Computed values

Al7InN8 [Cm, #8], nitrogen-site bromine (BrN), ordered alloy, Wyckoff position 2a, coordinated by 4 Al at an average distance of 1.94 Å by HSE06 (remark: this charge state isn't settled) → closest bromine–aluminum distance, charge state +2 2.42 Å, off-centre displacement of the Br atom at charge +2 0.13 Å, closest bromine–aluminum distance, charge state 0 2.40 Å, off-centre displacement of the Br atom at charge 0 0.12 Å